DFT results

## Rb2PdGeO4 (P42/n)
the study of doping limits (r²SCAN, against HSE06's band edges) results
p-type doping limit above the valence-band top: -0.96 eV

## Ga₃BO₆ (No. 62)
the study of doping limits (r²SCAN, against HSE06's band edges) results
p-type doping limit above the valence-band top: 0.88 eV
n-type doping limit below the conduction-band bottom: 0.50 eV

## GeS₂ (No. 137)
the study of doping limits (r²SCAN+rVV10, against HSE06's band edges) results
p-type doping limit above the valence-band top: -0.78 eV
n-type doping limit below the conduction-band bottom: -0.33 eV
higher doping limit: -0.33 eV

## ordered Ge₀.₃₇₅Si₀.₆₂₅ (No. 164)
the study of doping limits (r²SCAN+rVV10, against HSE06's band edges) results
p-type doping limit above the valence-band top: -1.79 eV
n-type doping limit below the conduction-band bottom: -0.62 eV

## ZnBeSe₂ (No. 33)
the study of doping limits (r²SCAN, against HSE06's band edges) results
p-type doping limit above the valence-band top: -0.62 eV
n-type doping limit below the conduction-band bottom: 0.96 eV

## CdSb₂O₆ (No. 162)
the study of doping limits (r²SCAN, against HSE06's band edges) results
p-type doping limit above the valence-band top: 1.66 eV
n-type doping limit below the conduction-band bottom: -1.17 eV

## emplectite BiCuS₂
the study of doping limits (r²SCAN+rVV10, against HSE06's band edges) results
p-type doping limit above the valence-band top: 0.07 eV
n-type doping limit below the conduction-band bottom: 0.31 eV

## PbZn₃₁Te₃₂ (No. 6)
the study of doping limits (r²SCAN+rVV10, against HSE06's band edges) results
p-type doping limit above the valence-band top: -0.46 eV
n-type doping limit below the conduction-band bottom: 1.20 eV

## LaNb₃O₉ (No. 12)
the study of doping limits (r²SCAN, against HSE06's band edges) results
p-type doping limit above the valence-band top: 2.45 eV

## Mg₃Se₂I₂ (No. 166)
the study of doping limits (r²SCAN+rVV10, against HSE06's band edges) results
p-type doping limit above the valence-band top: 0.48 eV
n-type doping limit below the conduction-band bottom: 0.10 eV
higher doping limit: 0.48 eV

## ordered GaSe₀.₅S₀.₅ (No. 186)
the study of doping limits (r²SCAN+rVV10, against HSE06's band edges) results
p-type doping limit above the valence-band top: -0.56 eV

## ZrW3O8 (P63mc)
the study of doping limits (r²SCAN, against HSE06's band edges) results
p-type doping limit above the valence-band top: 0.49 eV
n-type doping limit below the conduction-band bottom: -0.32 eV

## ordered Ge₀.₁₂₅Si₀.₈₇₅C (No. 156)
the study of doping limits (r²SCAN, against HSE06's band edges) results
p-type doping limit above the valence-band top: -0.56 eV
n-type doping limit below the conduction-band bottom: -0.69 eV
higher doping limit: -0.56 eV

## 2H delafossite CuAlO₂
the study of doping limits (r²SCAN, against HSE06's band edges) results
p-type doping limit above the valence-band top: -1.51 eV
n-type doping limit below the conduction-band bottom: 1.28 eV

## ordered Ga₀.₅Al₀.₅Te (No. 187)
the study of doping limits (r²SCAN+rVV10, against HSE06's band edges) results
p-type doping limit above the valence-band top: -0.83 eV
n-type doping limit below the conduction-band bottom: -0.31 eV

## Sn₃WSe₅ (No. 7)
the study of doping limits (r²SCAN+rVV10, against HSE06's band edges) results
p-type doping limit above the valence-band top: -0.11 eV
n-type doping limit below the conduction-band bottom: 0.25 eV

## Cs₃In₂AlTe₆ (No. 140)
the study of doping limits (r²SCAN+rVV10, against HSE06's band edges) results
p-type doping limit above the valence-band top: -0.42 eV
n-type doping limit below the conduction-band bottom: 0.09 eV
higher doping limit: 0.09 eV

## In₂SeS₂ (No. 109)
the study of doping limits (r²SCAN+rVV10, against HSE06's band edges) results
p-type doping limit above the valence-band top: 0.47 eV

## MgBeSe₂ (No. 122)
the study of doping limits (r²SCAN+rVV10, against HSE06's band edges) results
p-type doping limit above the valence-band top: -0.12 eV
n-type doping limit below the conduction-band bottom: 0.39 eV

## orthorhombic Cu₃AsS₄
the study of doping limits (r²SCAN, against HSE06's band edges) results
p-type doping limit above the valence-band top: -1.12 eV
n-type doping limit below the conduction-band bottom: 0.36 eV

## BaTe (No. 166)
the study of doping limits (r²SCAN+rVV10, against HSE06's band edges) results
p-type doping limit above the valence-band top: -0.46 eV
n-type doping limit below the conduction-band bottom: -1.47 eV

## ordered In₀.₅Ga₀.₅N (No. 115)
the study of doping limits (r²SCAN, against HSE06's band edges) results
p-type doping limit above the valence-band top: 0.05 eV

## Mg₄Zn₇O₁₁ (No. 9)
the study of doping limits (r²SCAN, against HSE06's band edges) results
p-type doping limit above the valence-band top: 0.15 eV

## CsYTe₂ (No. 166)
the study of doping limits (r²SCAN, against HSE06's band edges) results
p-type doping limit above the valence-band top: -0.50 eV
n-type doping limit below the conduction-band bottom: -0.80 eV
higher doping limit: -0.50 eV